crystal & case & method & remark & min. Ru-Ru bond distance [Å] & maximum bond distance r_max(Ru–Ru) [Å] & substrate–adsorbate bond distance d(Ru–Br) [Å] \\
\hline
(2×2)-O/Ru(0001) (0.25 ML, hcp hollow) & surface Ru atom (bonded to 9 Ru, and to Br of the adsorbate; 1.2 Å below the adsorbate-free surface's top heavy atom) beside intact adsorbed HBr, surface coverage 0.99 nm⁻² & r2SCAN+rVV10 & at best metastable, as a reacted form is lower & 2.58 & 2.72 & 2.65 \\